LiAuBr2 (R-3m)
functional: PBEsol+D3
remark: doubtful: it relaxed to a cell whose proportions differ from the given one's by over 8%
volume: 23 Å³ per atom

triclinic In3GaSe3S (P1)
functional: HSE06+D3
volume: 28 Å³ per atom

La6PtSe5 (C2/m)
functional: DFT-PBEsol
volume: 27 Å³ per atom

tetragonal Ru-In compound RuIn3 (P42/mnm)
functional: PET-OMat-S (machine-learned potential)
volume: 23 Å³ per atom

cubic calcium aluminum oxide (Ca3AlO) (Pm-3m)
functional: DFT (LDA)
volume: 21 Å³ per atom

cubic Zr-Ag-Pd-Sn compound ZrAgPdSn (F-43m)
functional: hybrid DFT (HSE06)
volume: 19 Å³ per atom

trigonal TiMo2SiC4 (P3m1)
functional: DFT (r2SCAN)
volume: 12 Å³ per atom

Ta3O7F (Cmmm)
functional: SevenNet-l3i5+D3(BJ) (machine-learned potential)
volume: 12 Å³ per atom

orthorhombic calcium magnesium carbide (Ca3Mg5C16) (Fmmm)
functional: PET-OMAD-S (machine-learned potential)
volume: 14 Å³ per atom

orthorhombic Li3PTe4 (Pmn21)
functional: BLYP
volume: 33 Å³ per atom

tetragonal Pb4SnS4Se (I4mm)
functional: PET-MAD-S 1.6 (machine-learned potential)
volume: 27 Å³ per atom

trigonal Y2Ag2Te3Se (P-3m1)
functional: DFT (r2SCAN)
volume: 28 Å³ per atom

Pb8SeSTe6 (P-1)
functional: MACE-MPA-0 (machine-learned potential)
volume: 34 Å³ per atom

orthorhombic Al3PAs2 (Imm2)
functional: PET-OMAD-S (machine-learned potential)
volume: 22 Å³ per atom

tetragonal W-Rh-Al compound WRh2Al (P4/mmm)
functional: hybrid DFT (HSE06)
volume: 14 Å³ per atom

Pb5S3Se2 (I4/mmm)
functional: r2SCAN+rVV10
volume: 27 Å³ per atom

monoclinic Sb2AsSe2 (C2/m)
functional: r2SCAN+D3(BJ)
volume: 27 Å³ per atom

BaSeP2O8 (C2/m)
functional: SG4
volume: 14 Å³ per atom

tetragonal titanium copper hydride (Ti2CuH2) (I4/mmm)
functional: DFT-PBEsol
volume: 10 Å³ per atom

triclinic MgHg2Se2S (P1)
functional: DFT-PBEsol
volume: 27 Å³ per atom

CsRbLa2O4 (P-6m2)
functional: SevenNet-l3i5 (machine-learned potential)
volume: 21 Å³ per atom

tetragonal Hf-Ag-Pd-Cu compound Hf4AgPd3Cu4 (I4mm)
functional: MACE-MPA-0 (machine-learned potential)
volume: 17 Å³ per atom

monoclinic CuAg3Zn2Si2Te8 (C2)
functional: SevenNet-l3i5 (machine-learned potential)
volume: 30 Å³ per atom

BiSb2Te4 (R-3m)
functional: r2SCAN+D3(BJ)
volume: 33 Å³ per atom

monoclinic SiGeS2Se2 (P21)
functional: r2SCAN+D3(BJ)
volume: 26 Å³ per atom

orthorhombic GaAl4P2Sb3 (Imm2)
functional: DFT (r2SCAN)
volume: 26 Å³ per atom

K2NiF4-type Sr2MoO4
functional: DFT-PBEsol
volume: 14 Å³ per atom

tetragonal zinc cadmium mercury telluride (Zn2CdHgTe4) (I-42m)
functional: DFT (r2SCAN)
volume: 32 Å³ per atom

monoclinic Y5AgSe2S2 (C2/m)
functional: PET-MAD-S 1.6 (machine-learned potential)
volume: 23 Å³ per atom

orthorhombic V-Cr compound VCr7 (Cmmm)
functional: DFT-PBEsol
volume: 11 Å³ per atom

tetragonal Li2AgAsS4 (I-42m)
functional: hybrid DFT (HSE06)
volume: 21 Å³ per atom

Cd5HgS2Se4 (P1)
functional: DFT (r2SCAN)
volume: 28 Å³ per atom